## CoAu2MgC (P4/mmm, no. 123)
r²SCAN results
total magnetic moment per atom: 0.31 μB per atom

## Ni4PdCo (C2/m, no. 12)
GGA-PBEsol results
total magnetic moment per atom: 0.77 μB per atom

## Al5Mn2La (I4/mmm, no. 139), same cell size and shape as HfMn2Al5
r²SCAN results
total magnetic moment per atom: 0.00 μB per atom

## Ni4Pt4Fe (I4/mmm, no. 139), -1.6% [100] uniaxial strain
GGA-PBEsol results
total magnetic moment per atom: 0.76 μB per atom

## CrLa2MgO6 (R-3, no. 148), +0.8% isotropic strain within the (0001) plane
WC results
total magnetic moment per atom: 0.20 μB per atom

## MoRe2Se2Te4 (P3m1, no. 156)
rVV10 results
total magnetic moment per atom: 0.11 μB per atom

## MoSc2S (R-3m, no. 166)
HSE results
total magnetic moment per atom: 0.43 μB per atom

## PuCl3, two-dimensional crystal
PBEsol+U results
total magnetic moment per atom: 1.25 μB per atom

## Nb2FeLaO7Br (P4/mmm, no. 123)
v2-sregTM results
total magnetic moment per atom: 0.34 μB per atom

## VAu4 (C2/m), +3.6% shear strain between [010] and [100]
HSE results
total magnetic moment per atom: 0.00 μB per atom
experiment: unstrained VAu4 (I4/m): saturation moment per atom = 0.2 μB (approximate, one of several experimental values)

## Fe4B3 (C2/c, no. 15), strained +4.5% in shear between [001] and [010]
LDA results
total magnetic moment per atom: 0.94 μB per atom

## Cr4SiN3 (P63/mmc)
HSE results
remark: not the ground state
total magnetic moment per atom: 1.39 μB per atom

## GaRuMn2 (P4/mmm, no. 123), under an applied pressure of 2 GPa
r²SCAN results
total magnetic moment per atom: 0.00 μB per atom
experiment: GaRuMn2 (C1b, F-43m): saturation moment per atom = 0.1 μB (cubic film)

## FeHf2N (P6_3/mmc, no. 194)
rVV10 results
total magnetic moment per atom: 0.21 μB per atom

## CrCa2O4 (I4/mmm, no. 139), strained +1.5% in shear between [110] and [001]
LDA results
total magnetic moment per atom: 0.26 μB per atom

## ULi3O4 (Cmmm, no. 65)
GGA-PBEsol results
total magnetic moment per atom: 0.12 μB per atom

## Fe (Fm-3m, no. 225)
GGA-PBEsol results
remark: doubtful
total magnetic moment per atom: 0.42 μB per atom
experiment: Fe (Im-3m): saturation moment per atom = 2.22 μB (bulk)

## NiPt5Co4 (P4/mmm, no. 123), under an applied pressure of 1.5 GPa
BEEF-vdW results
total magnetic moment per atom: 1.02 μB per atom

## α-MoNiO4
B3PW91 results
total magnetic moment per atom: 0.33 μB per atom

## CuGdMg2 (I4/mmm, no. 139)
PBEsol+SOC results
total magnetic moment per atom: 0.00 μB per atom

## AlFe4Hf (F-43m, no. 216), up-up-down-down spin configuration
GGA-PBEsol results
total magnetic moment per atom: 0.00 μB per atom

## SnCo3Mn2 (Cmmm, no. 65)
r²SCAN results
total magnetic moment per atom: 1.54 μB per atom

## Ir2CaBaO8 (C2, no. 5)
HSE results
total magnetic moment per atom: 0.17 μB per atom

## SnAlFe (I4mm, no. 107), +0.75% isotropic strain within the (001) plane
LAK results
total magnetic moment per atom: 0.69 μB per atom